Calculated properties

A surface Co atom (bonded to 9 Co, and to C and O of the adsorbate; level with the adsorbate-free surface's top heavy atom) beside intact adsorbed CF3COOH on bare Co(0001) (coverage 1.19 per nm²) was studied in r2SCAN ΔSCF on r2SCAN+rVV10 geometries (remark: its lab check passed, but had no case like this; its calibration, in a metal, may not carry over; about the mean of a spin-split line), where its binding energy of the Co 2p3/2 photoemission line (zero at the Fermi level, calibrated using one measured line) equals 778.45 eV.